Computed values

The reaction HfCpCl3 → Hf(C5H5)Cl2* + Cl* (HfCpCl3 = trichloro(cyclopentadienyl)hafnium) on OH-terminated a-WO3 (4.1 OH/nm²) as a model for tungsten native oxide (lateral cell area: 1.46 nm²) was studied in ωB97M-V//r²SCAN+rVV10 (remark: r2SCAN+rVV10 missed its lab check on barriers; one patch of a glass that a learned potential made), where its activation barrier (from the adsorbed state) equals 1.37 eV and its transition-state energy (relative to the separated reactants) equals 0.07 eV.
monoclinic (P21/c) HfO2 with Ti on 18.8% of the cation sites (stress-free, one quasi-random Hf26Ti6O64 cell) was studied in r²SCAN+rVV10, where its mean static permittivity (at fixed strain) equals 20.4, its lowest principal static permittivity (at fixed strain) equals 15.9, its middle principal static permittivity (at fixed strain) equals 21.3 and its highest principal static permittivity (at fixed strain) equals 24.0.
Within r2SCAN meta-GGA, W (Im-3m) (under hydrostatic tension) is found to have a volume change (at 0.8% mean linear strain) of 2.4 %, a volume change (at 2% mean linear strain) of 6.1 %, a volume change (at 4% mean linear strain) of 12.5 %, a volume change (at 6% mean linear strain) of 19.1 %, a volume change (at 8% mean linear strain) of 26.0 % and a volume change (at 10% mean linear strain) of 33.1 %.
Within ωB97M-V//ωB97X-D3(BJ), electron-impact dissociative attachment of CHF2CF2CH2F gas forming CHF2CFCH2F and F⁻ (parent molecule: 1,1,2,2,3-pentafluoropropane) (remark: not checked against measurements) is found to have a thermochemical threshold energy at 0 K of 1.71 eV.